Mg3Ag2Ga9 (C2/m) | DFT-r2SCAN | formation energy -0.06 eV/atom
TaW3Se8 (Pmm2) | DFT (LDA) (remark: doubtful: it includes the strain energy of another functional's geometry) | formation energy -0.65 eV/atom
In5N4P (R3m) | DFT-HSE06 (remark: doubtful: it includes the strain energy of another functional's geometry) | formation energy 0.12 eV/atom
MoWRu6Ge8 (R3) | MACE-MPA-0 (machine-learned potential) | formation energy -0.24 eV/atom
ScZn2Ga2 (I4/mmm) | DFT-HSE06 (remark: doubtful: it includes the strain energy of another functional's geometry) | formation energy -0.35 eV/atom
BaCa3Pd (P63/mmc) | DFT-HSE06 (remark: doubtful: it includes the strain energy of another functional's geometry) | formation energy -0.33 eV/atom
LiTiTe2 (P-3m1) | MACE-MPA-0 (machine-learned potential) | formation energy -0.85 eV/atom
SrPt2CuGa (I-4m2) | DFT-PBEsol | formation energy -0.57 eV/atom
Ni4Au3In3 (P2/m) | DFT-r2SCAN | formation energy -0.08 eV/atom
orthorhombic iron disulfide | MACE-MPA-0 (machine-learned potential) | formation energy -0.53 eV/atom; vs measured: formation enthalpy = -169.4 kJ/mol (marcasite, 298 K)
ordered InTe0.5S2.5 (P1) | SevenNet-l3i5+D3(BJ) (machine-learned potential) | formation energy -0.34 eV/atom
La3NTeSe (P21/m) | PET-OMAD-S (machine-learned potential) | formation energy -1.53 eV/atom